DFT results

| compound | space group | case | method | remark | result | experiment |
|---|---|---|---|---|---|---|
| MgCd2Te3 | Cmc21 | - | r²SCAN | - | bulk modulus 39 GPa | - |
| La4MnOS6 | P63mc | - | HSE | - | highest vibration at Γ, without the longitudinal shift, in HSE06 381 cm⁻¹; strength of the strongest infrared line in HSE06 2450 km/mol per formula unit; strength per volume of all the infrared lines in HSE06 29.10 km/mol per Å³; share of the strongest infrared line in the strength of all, in HSE06 32 %; frequency of the strongest infrared line in HSE06 185 cm⁻¹ | - |
| LiPd$_{6}$Al intermetallic | P4/mmm | - | r²SCAN | - | magnetic moment 0.00 μB/atom | - |
| orthorhombic Cu$_{2}$GeSe$_{3}$ | - | - | r²SCAN | - | shear modulus 29 GPa; Young's modulus 76 GPa | - |
| scandium nitride Sc$_{5}$N$_{4}$ | C2/m | - | r²SCAN | - | formation energy -1.96 eV/atom | - |
| zirconium oxide Zr$_{3}$O | R$\bar{3}$c | (01$\bar{1}$2) facet | r²SCAN | - | surface energy 1.98 J/m2 | - |
| Y$_{2}$GeBr$_{2}$ | R$\bar{3}$m | - | r²SCAN+D4 | - | magnetic moment 0.00 μB/atom | - |
| SrGe$_{2}$O$_{5}$ | Cmce | temperature: 300 | HSE | - | lattice thermal conductivity along c at 300 K by the Boltzmann equation in HSE06 1.26 W/(m K) | - |
| wurtzite BP | - | - | r²SCAN+rVV10 | - | calculated band gap 1.13 eV | BP (F-43m): band gap 2.0 eV (298 K) |
| CsCl-type RhAl | - | - | r²SCAN | - | phonon-limited resistivity at 300 K along the best direction in r2SCAN, with any correction for spin-orbit coupling 4.22 μΩ cm | - |
| niobium nickel boride NbNiB$_{2}$ | Pnma | - | r²SCAN, for the best-conducting or the mean polarisation | above a zero of ε1 at 0.82 eV that is too damped to count | energy of the lowest plasmon for the best-conducting or the mean polarisation 22.99 eV | - |
| In$_{4}$AsP$_{3}$ | Amm2 | - | HSE | - | magnetic moment 0.00 μB/atom | - |